CsSrF3 (P4/mbm), neutral F vacancy (2-fold site), 30-atom cell, from the pure elements / HSE06 (remark: doubtful: it includes the strain energy of another functional's geometry) / formation energy: 6.43 eV
AlInAg2Pd2Zr2 (P-4m2), neutral vacancy on the Al sublattice, 32-atom cell, from the pure elements / PET-OMAD-S (machine-learned potential) / formation energy: 2.68 eV
Rh2PtS4 (I41/amd), neutral Xe interstitial, 28-atom cell, from the pure elements / SCAN (remark: doubtful: it includes the strain energy of another functional's geometry) / formation energy: 7.37 eV
ordered PbSe0.25Te0.75 (C2/m), neutral vacancy on the Pb sublattice (site 2 of 5), 48-atom cell, from the pure elements / BEEF-vdW (remark: doubtful: it includes the strain energy of another functional's geometry) / formation energy: 1.94 eV
Co3Ti4 (R-3), neutral vacancy on the Ti sublattice (next to 7 Co and 7 Ti), 28-atom cell, Ti-rich / vdW-DF2 (remark: doubtful: it includes the strain energy of another functional's geometry) / formation energy: -0.81 eV
MnRb4Br6 (R-3c), neutral vacancy on the Rb sublattice (8-fold site), 44-atom cell, from the pure elements / PET-OMat-S (machine-learned potential) / formation energy: 3.04 eV
Zr2RhPt3Si4 (P-4m2), neutral Si vacancy (site 3 of 3), 40-atom cell, from the pure elements / PBEsol / formation energy: 3.55 eV
Cr3Si-type V3Ge, neutral vacancy on the Ge sublattice, 32-atom cell, V-rich / r2SCAN+SOC (remark: doubtful: it includes the strain energy of another functional's geometry) / formation energy: 3.49 eV